First-principles data

- U3Si2C2 in I4/mmm: mBEEF (remark: doubtful) cell volume per atom 15.4 Å^3/atom